Computed values

compound	system	method	remark	result
low-density amorphous structure of InGaZnO4 at 5.53 grams per cubic centimetre	O atom (bonded to 1 Ga and 2 Zn at 1.76 to 1.97 Å), defect-free, melt-quenched sample 7	r²SCAN	such values missed their lab check; a learned potential made the glass; the sign means little, as η is near 1	nuclear quadrupole coupling constant C_Q of ¹⁷O 5.07 MHz; electric-field-gradient (EFG) asymmetry η 0.90
free-standing HfO2 slab (parent phase: polar orthorhombic Pca21, orientation: (101), cation layers: 8)	c as the polar axis, uptake of 3 HF per surface in a 36 Å² cell	r2SCAN+rVV10	not checked against measurements; it may have no barrier to the lower form; only metastable	mean cation q_Bader (cation layer 7 from the +P face) 2.68 e; mean cation q_Bader (cation layer 8 from the +P face) 2.72 e
NEt3 adsorbed on α-cristobalite SiO2(101) with 2.4 OSiMe3 and 2.4 OH per nm²	molecularly adsorbed at 0.61 per nm²	HSE06-D3//r2SCAN+rVV10	not checked against measurements; distant slab atoms move, so it may depend on the cell's size; one of several forms of this termination	adsorption energy, negative when adsorption is favourable -0.55 eV